* V$_{3}$Te$_{4}$Se$_{2}$ (Cm, No. 8): rMS-RPBEl (remark: doubtful: it includes the strain energy of another functional's geometry) E$_{mix}$ (ref. VTe$_{2}$ and VSe$_{2}$, both C2/m) 3.650 meV per atom
* V$_{3}$Te$_{2}$Se$_{4}$ (Cm, No. 8): rMS-RPBEl (remark: doubtful: it includes the strain energy of another functional's geometry) E$_{mix}$ (ref. VTe$_{2}$ and VSe$_{2}$, both C2/m) -13.48 meV per atom